[r2SCAN+rVV10] pristine ruthenium (0001) substrate, surface Ru atom (bonded to 9 Ru, and to 2 C of the adsorbate; 0.1 Å above the adsorbate-free surface's top heavy atom) beside intact adsorbed RuCpEt(CO)2, areal coverage of 0.99 per square nanometer (remark: at best metastable, as a reacted form is lower): smallest bond length d(Ru–Ru) = 2.67 Å, longest Ru-Ru bond distance = 2.76 Å, smallest r(Ru–C) to the adsorbed species = 2.23 Å, Ru-C bond length to adsorbate (max) = 2.53 Å